Calculated properties

Compound & Case & Theory & Fe–O(ligand carboxyl) bond distance (mean) [Å] & Mean Fe–O(aqua) distance [Å] & Number of hydrogen bonds donated to outer-sphere water molecules & Number of H-bonds accepted by the solute from the outer waters \\
\hline
aqueous [Fe(CHO2)(H2O)5]²⁺ & octahedral, sextet, ligand bound by 1 carboxyl O; ligand, in any protonation state: formate & B3LYP-D4/C-PCM with 12 explicit outer waters & 2.004 & 2.040 & 9 & 1 \\